Within rev-vdW-DF2, the reaction AlCl4* → AlCl3* + Cl* on Al-terminated Al3Ti(110) (remark: this method puts whole depositions too far uphill) is found to have a surface reaction energy ΔE, each adsorbate in its own cell of -0.32 eV.
Within transition-state theory on optB88-vdW//r2SCAN+rVV10, (ethylcyclopentadienyl)(pyrrolyl)ruthenium adsorbed on a full inhibitor layer of (dimethylamino)trimethylsilane (bound by SiMe3(NMe2) → SiC5H14N* + ½ H2; 1.9 per nm²), less one molecule per cell, on bare Ru(0001) (1.57 nm² cell, gas at 10 Pa) (remark: not checked against measurements; with estimated vibrations) is found to have a log10 of the equilibrium site occupancy (fraction of sites) by the intact molecule at 250 °C, neglecting reactions of 0.0.